Calculated properties

WC run on iron platinum (FePt) (space group R-3m, rhombohedral) finished: electronic density of states near the Fermi level (within about 0.2 eV) = 0.767 states/eV per atom, mean Fermi velocity ⟨v_F⟩ = 4.411 10⁵ m/s, spin polarization ratio near the Fermi energy = -53.49 %, largest on-site spin moment = 2.876 μB [experiment: FePt (CuAuI type, P4/mmm): ordered moment = 2.8 μB (for Fe, 300 K, atomically ordered)]
LDA run on CuLaO4Sr (space group I4mm, tetragonal) finished: electronic density of states near the Fermi level (within about 0.2 eV) = 0.246 states/eV per atom